We ran r²SCAN+rVV10 on the (33-1) surface of Cd2ZnS3 in Cc and found that its surface energy σ is 0.61 J/m2.
We ran r²SCAN on Ti$_{3}$W$_{13}$(0 1 0) in Amm2 and found that its surface energy σ is 3.22 J/m2.
We ran r²SCAN on Cr$_{3}$Te$_{4}$(2 0 $\bar{1}$) in C2/m and found that its surface energy σ is 0.27 J/m2.
When ZrTiPd(0 1 0) in Amm2 is calculated with r²SCAN, the surface energy σ is 1.88 J/m2.
When ScPt$_{2}$Si(1 1 2) in Cmcm is calculated with r²SCAN+rVV10, the surface energy σ is 1.95 J/m2.
We ran r²SCAN on defect chalcopyrite cadmium gallium telluride(1 0 0) and found that its surface energy σ is 0.39 J/m2.
When Ca$_{2}$LaAgF$_{8}$(2 1 3) in I4/mmm is calculated with r²SCAN, the surface energy σ is 0.58 J/m2.
When ZrSnO$_{4}$(1 1 1) in P2/c is calculated with r²SCAN, the surface energy σ is 1.35 J/m2.